DFT results

Zr on C's site in 3C-SiC (F-43m) (charge +2, Zr relaxed off the site, like an interstitial beside a vacancy, no free-carrier scattering) was studied in HSE06 (partly with r²SCAN force constants) + T-matrix and Boltzmann transport (remark: the same calculation in r2SCAN missed its lab check on dopants that give free carriers; the defect's scattering is probably a little low; may not be converged in the phonon mesh; from a small supercell, whose images affect the defect strongly), where its defect concentration for a 10% reduction in lattice thermal conductivity at 300 K equals 1.2e+18 per cm³ and its defect concentration for a 50% reduction in lattice thermal conductivity at 300 K equals 2.4e+19 per cm³.

Within HSE06 (partly with r²SCAN force constants) + T-matrix and Boltzmann transport, Ni$_{Mg}$ in MgO (defects of charge +2, ignoring scattering from mobile carriers) (remark: the same calculation in r2SCAN missed its lab check on dopants that give free carriers; the defect's scattering is probably a little low) is found to have a defect concentration for a 10% reduction in lattice thermal conductivity at 300 K of 4.6e+19 per cm³ and a defect concentration for a 50% reduction in lattice thermal conductivity at 300 K of 8.8e+20 per cm³.

Within PBEsol (partly with r²SCAN force constants) + T-matrix and Boltzmann transport, I$_{Si}$ in Si (defects of charge +1, ignoring scattering from mobile carriers) (remark: the same calculation in r2SCAN missed its lab check on dopants that give free carriers; rough, as its electronic state depends on the k-points) is found to have a defect concentration for a 10% reduction in lattice thermal conductivity at 300 K of 1.6e+18 per cm³ and a defect concentration for a 50% reduction in lattice thermal conductivity at 300 K of 4e+19 per cm³.

Within HSE06 (partly with r²SCAN force constants) + T-matrix and Boltzmann transport, Zr$_{B}$ in cubic BN (defects of charge +1, ignoring scattering from mobile carriers) (remark: the same calculation in r2SCAN missed its lab check on dopants that give free carriers; the defect's scattering is probably a little low; from a small supercell, whose images affect the defect strongly) is found to have a defect concentration for a 10% reduction in lattice thermal conductivity at 300 K of 2.4e+18 per cm³ and a defect concentration for a 50% reduction in lattice thermal conductivity at 300 K of 3.9e+19 per cm³.

C$_{Zr}$ in monoclinic O$_{2}$Zr (neutral defect, carbon relaxed off-site into a vacancy–interstitial-like configuration, averaged over crystal directions) was studied in r²SCAN + T-matrix and Boltzmann transport (remark: this method missed its lab check; the host's anharmonic force constants fit less well than usual), where its defect concentration for a 10% reduction in lattice thermal conductivity at 300 K equals 2.9e+19 per cm³ and its defect concentration for a 50% reduction in lattice thermal conductivity at 300 K equals 4.3e+20 per cm³.

Within PBEsol (partly with r²SCAN force constants) + T-matrix and Boltzmann transport, N$_{O}$ in m-HfO$_{2}$ (threefold-coordinated O site, -1 charge state, free-carrier scattering neglected, directionally averaged) (remark: the same calculation in r2SCAN missed its lab check on dopants that give free carriers; the defect's scattering is probably a little low; the host's anharmonic force constants fit less well than usual) is found to have a defect concentration for a 10% reduction in lattice thermal conductivity at 300 K of 4.2e+20 per cm³.

A vanadium-for-Ga substitution in rhombohedral GaInO$_{4}$Zn (R3m, No. 160) (ordered host, defect charge +2, carrier scattering of phonons omitted, direction-averaged) was studied in PBEsol (partly with r²SCAN force constants) + T-matrix and Boltzmann transport (remark: the same calculation in r2SCAN missed its lab check on dopants that give free carriers; the defect's scattering is probably a little low; the real, disordered material conducts heat much less well), where its defect concentration for a 10% reduction in lattice thermal conductivity at 300 K equals 1.2e+20 per cm³.

Within HSE06 (partly with r²SCAN force constants) + T-matrix and Boltzmann transport, P$_{Al}$ in sapphire (Al$_{2}$O$_{3}$) (charge state -2, off-center P, phonon-carrier scattering neglected, directionally averaged) (remark: the same calculation in r2SCAN missed its lab check on dopants that give free carriers; the defect's scattering is probably a little low) is found to have a defect concentration for a 10% reduction in lattice thermal conductivity at 300 K of 1.7e+19 per cm³ and a defect concentration for a 50% reduction in lattice thermal conductivity at 300 K of 2.7e+20 per cm³.

Pt$_{In}$ in bixbyite In$_{2}$O$_{3}$ (In site with S$_{6}$ symmetry, charge state +1, free-carrier scattering neglected) was studied in HSE06 (partly with r²SCAN force constants) + T-matrix and Boltzmann transport (remark: the same calculation in r2SCAN missed its lab check on dopants that give free carriers; the defect's scattering is probably a little low), where its defect concentration for a 10% reduction in lattice thermal conductivity at 300 K equals 2.1e+20 per cm³.

B$_{P}$ in InP (defects of charge -2, ignoring scattering from mobile carriers) was studied in r²SCAN + T-matrix and Boltzmann transport (remark: this method missed its lab check on dopants that give free carriers; the defect's scattering is probably a little low), where its defect concentration for a 10% reduction in lattice thermal conductivity at 300 K equals 1.2e+19 per cm³ and its defect concentration for a 50% reduction in lattice thermal conductivity at 300 K equals 2e+20 per cm³.

Mo$_{i}$ in AsGa (charge state q = 0) was studied in HSE06 (partly with r²SCAN force constants) + T-matrix and Boltzmann transport (remark: the same calculation in r2SCAN missed its lab check; from a small supercell, whose images affect the defect strongly), where its defect concentration for a 10% reduction in lattice thermal conductivity at 300 K equals 7.1e+18 per cm³ and its defect concentration for a 50% reduction in lattice thermal conductivity at 300 K equals 1.1e+20 per cm³.

Within r²SCAN + T-matrix and Boltzmann transport, Be on Ge's site in zinc-blende GeSi (F-43m) (ordered model, charge -2, no free-carrier scattering) (remark: this method missed its lab check on dopants that give free carriers; the real, disordered material conducts heat much less well) is found to have a defect concentration for a 10% reduction in lattice thermal conductivity at 300 K of 1.4e+19 per cm³ and a defect concentration for a 50% reduction in lattice thermal conductivity at 300 K of 1.8e+20 per cm³.

Interstitial Li in wurtzite ZnO (P63mc) (charge +1, no free-carrier scattering, averaged over directions) was studied in HSE06 (partly with r²SCAN force constants) + T-matrix and Boltzmann transport (remark: the same calculation in r2SCAN missed its lab check on dopants that give free carriers; the defect's scattering is probably a little low), where its defect concentration for a 10% reduction in lattice thermal conductivity at 300 K equals 3.6e+19 per cm³ and its defect concentration for a 50% reduction in lattice thermal conductivity at 300 K equals 5.5e+20 per cm³.

Within r²SCAN + T-matrix and Boltzmann transport, Er$_{Ga}$ in β-Ga$_{2}$O$_{3}$ (C2/m, No. 12) (Ga(oct) site, charge state 0, directional average) (remark: this method missed its lab check) is found to have a defect concentration for a 10% reduction in lattice thermal conductivity at 300 K of 2.2e+19 per cm³ and a defect concentration for a 50% reduction in lattice thermal conductivity at 300 K of 5.3e+20 per cm³.

Within PBEsol (partly with r²SCAN force constants) + T-matrix and Boltzmann transport, Sn$_{Sb}$ in AlSb (defects of charge -1, ignoring scattering from mobile carriers) (remark: the same calculation in r2SCAN missed its lab check on dopants that give free carriers; the defect's scattering is probably a little low; the change in the bonds probably reaches beyond the atoms calculated) is found to have a defect concentration for a 10% reduction in lattice thermal conductivity at 300 K of 8.4e+19 per cm³.

Mg$_{i}$ in cubic BP (defects of charge +2, ignoring scattering from mobile carriers) was studied in HSE06 (partly with r²SCAN force constants) + T-matrix and Boltzmann transport (remark: the same calculation in r2SCAN missed its lab check on dopants that give free carriers; from a small supercell, whose images affect the defect strongly), where its defect concentration for a 10% reduction in lattice thermal conductivity at 300 K equals 6.2e+18 per cm³ and its defect concentration for a 50% reduction in lattice thermal conductivity at 300 K equals 9.4e+19 per cm³.